Calculated properties

monoclinic VMnB₂ (P2₁/m) by r2SCAN -> largest local moment 2.31 Bohr magnetons, net magnetization 0.00 T, magnitude of the spin polarisation P at the Fermi energy 0.0 %, magnetic energy difference ΔE = E_other − EFM (lowest-energy other order) -18 meV per magnetic atom
CuF3 (R-3c) by r2SCAN -> largest local moment 1.13 Bohr magnetons, net magnetization 0.00 T, magnetic energy difference ΔE = E_other − EFM (lowest-energy other order) -156.4 meV per magnetic atom
monoclinic CoTeO₄ (P2₁/c) by r2SCAN+rVV10 -> largest local moment 2.56 Bohr magnetons, net magnetization 0.00 T, magnetic energy difference ΔE = E_other − EFM (lowest-energy other order) -25 meV per magnetic atom
hexagonal Pr₂Co₁₃B₄ (P-6m2) by PBE (remark: 4f moments left out) -> largest local moment 1.82 Bohr magnetons, net magnetization 0.61 T, magnitude of the spin polarisation P at the Fermi energy 31 %, magnetic energy difference ΔE = E_other − EFM (lowest-energy other order) 11 meV per magnetic atom